Computed values

* Ag2HgGeSe3Te in Cm: DFT (r2SCAN) shortest distance between two atoms 2.380 Å
* ferberite (iron tungstate) in P2/c: DFT (r2SCAN) shortest distance between two atoms 1.798 Å
* AlBN2 in Pc: hybrid DFT (HSE06) shortest distance between two atoms 1.455 Å
* TiAl5 in C2/m: DFT (r2SCAN) shortest distance between two atoms 2.786 Å
* Pd2Te2SeS in P21: DFT (PBEsol) shortest distance between two atoms 2.307 Å
* CoNiSi2 in P21: DFT (r2SCAN) shortest distance between two atoms 2.295 Å
* ordered Cd0.2Zn0.8Te in Cm: hybrid DFT (HSE06) shortest distance between two atoms 2.654 Å
* PdTeSe in P21/m: DFT (r2SCAN) shortest distance between two atoms 2.571 Å
* SrInClBr2 in P21/m: hybrid DFT (HSE06) shortest distance between two atoms 2.953 Å
* Hf4NiGe4 in C2/m: DFT (r2SCAN) shortest distance between two atoms 2.362 Å
* Cd4HgTe5 in Cm: hybrid DFT (HSE06) shortest distance between two atoms 2.840 Å
* Y5HfP6 in C2/m: DFT (r2SCAN) shortest distance between two atoms 2.699 Å
* NaSO2Br in P21/m: DFT (PBEsol) shortest distance between two atoms 1.476 Å
* half-Heusler HoNiBi (110), 4.5 Å film: DFT (PBEsol) (remark: doubtful) shortest distance between two atoms 2.484 Å
* Ca2ZrSnS6 in P21/c: DFT (PBEsol) shortest distance between two atoms 2.522 Å
* Na2Tl3Br5 in C2/m: hybrid DFT (HSE06) shortest distance between two atoms 2.998 Å
* Ti2V3Si4 in P21/c: DFT (r2SCAN) shortest distance between two atoms 2.337 Å
* Hf2CoNi6 in C2/m: DFT (r2SCAN) shortest distance between two atoms 2.322 Å
* RbLiCdS2 in C2/m: hybrid DFT (HSE06) shortest distance between two atoms 2.455 Å
* MgBe2Se3 in Cc: hybrid DFT (HSE06) shortest distance between two atoms 2.220 Å
* Fe5Sn in C2/m: DFT (r2SCAN) shortest distance between two atoms 2.441 Å
* SrYAgSe3 in P21/m: DFT (PBEsol) shortest distance between two atoms 2.605 Å
* K2NbCl2Br4 in C2/m: DFT (r2SCAN) shortest distance between two atoms 2.387 Å
* FeAs4 in C2/m: DFT (PBEsol) shortest distance between two atoms 2.289 Å